Simulation summary

gaseous germanium tetrabromide (GeBr4), Ge atom (bonded to 4 Br), isolated molecule
functional: r²SCAN+rVV10
bond length d(Ge-Br): 2.28 Å